Simulation summary

Crystal; Case; Method; Remark; Reactive adsorption energy E_ads vs. gas-phase adsorbate (more negative = stronger binding) [eV]
acetylacetone (enol) adsorbed on bare β-Si3N4(0001); coverage 0.67 per nm², reacted: split into C5H7O2 (on N and Si) and H (on N), 1 O-H bond opened; rev-vdW-DF2//r2SCAN+rVV10; "not checked against measurements; the surface is metastable, as it has a lower form; other products may be lower"; -6.82